CaSn<sub>4</sub>Te<sub>5</sub> (R-3m) | r2SCAN+rVV10 | magnetic moment: 0.00 μB/atom
RhGa<sub>5</sub> (I4/mcm) | Meep, on r2SCAN | contrast of the mask's dense lines: 91.8 % | mask's difference in best focus between two pitches: 13.9 nm
Li<sub>3</sub>Sr<sub>3</sub>Ni<sub>4</sub>N<sub>4</sub> (Immm), (103) slab, non-spin-polarized | DFT-LDA | surface energy: 0.92 J/m2
skutterudite Ge<sub>3</sub>Ir<sub>2</sub>S<sub>3</sub> | r2SCAN+rVV10 (remark: without LO-TO splitting) | highest zone-center phonon: 389 cm-1